r²SCAN predicts that a neutral O vacancy in LiScGeO4 (space group Pnma) has a vacancy-induced change in total magnetic moment of 0.00 μB. r²SCAN gives a neutral Mn vacancy in CaMn2Ge2 (space group I4/mmm) a vacancy-induced change in total magnetic moment of 3.95 μB. r²SCAN gives a neutral S vacancy in ZnBe2S3 (space group Fdd2) a vacancy-induced change in total magnetic moment of 0.00 μB. r²SCAN+rVV10 gives a V_Ti⁰ center in monoclinic Pb2Ti3O8 (lead titanium oxide) (space group C2/m, No. 12) a vacancy-induced change in total magnetic moment of 0.00 μB. r²SCAN gives a neutral O vacancy in CaLu2O4 (space group Pnma) a vacancy-induced change in total magnetic moment of 0.00 μB. r²SCAN+rVV10 gives a V_In⁰ center in orthorhombic RbInTe (rubidium indium telluride) (space group Cmcm, No. 63) a vacancy-induced change in total magnetic moment of 0.00 μB. r²SCAN+rVV10 predicts that a V_Te⁰ center in monoclinic AgCdGaTe3 (silver cadmium gallium telluride) (space group Cm, No. 8) has a vacancy-induced change in total magnetic moment of 0.00 μB. r²SCAN+U gives a Vac_O⁰ center in rhombohedral LiTi2V3O8 (lithium titanium vanadium oxide) (space group R-3m, No. 166) a vacancy-induced change in total magnetic moment of -0.45 μB. r²SCAN predicts that a neutral N vacancy in Ti8N5 (space group P-4m2) has a vacancy-induced change in total magnetic moment of 0.00 μB. r²SCAN predicts that a V_Bi⁰ center in orthorhombic La3BiO7 (lanthanum bismuth oxide) (space group Cmcm, No. 63) has a vacancy-induced change in total magnetic moment of 1 μB. r²SCAN+rVV10 predicts that a V_Zn⁰ center in monoclinic Cd2 Se3 Te1 Zn2 (space group C2, No. 5) has a vacancy-induced change in total magnetic moment of 0.00 μB. r²SCAN+rVV10 gives a V_Ga⁰ center in tetragonal Ag2GaAlSe4 (silver gallium aluminum selenide) (space group I-4, No. 82) a vacancy-induced change in total magnetic moment of 2.61 μB. r²SCAN predicts that a V_N⁰ center in cubic C1 Hf1 N3 Zr3 (space group Pm-3m, No. 221) has a vacancy-induced change in total magnetic moment of 0.00 μB. r²SCAN gives a neutral Cu vacancy in K2Cu2ThTe4 (space group C2/m) a vacancy-induced change in total magnetic moment of 0.00 μB. r²SCAN+rVV10 predicts that a neutral Rh vacancy in FeRh5Ga4 (space group P4/mmm) has a vacancy-induced change in total magnetic moment of 0.00 μB. r²SCAN gives a V_N⁰ center in hexagonal Zr2CdN (zirconium cadmium nitride) (space group P63/mmc, No. 194) a vacancy-induced change in total magnetic moment of 0.00 μB.